Calculated properties

MS2 run on WSiC₂ (P3m1) finished: density of states within about 0.4 eV of the Fermi level = 0.289 states/eV per atom
r2SCAN meta-GGA run on ZrNbB₄ (Pmmm) finished: density of states within about 0.4 eV of the Fermi level = 0.249 states/eV per atom, highest zone-centre vibration of the computed cell = 810.0 cm⁻¹, energy of mixing from ZrB2 and NbB2 in the P6/mmm structure = 4.061 meV/atom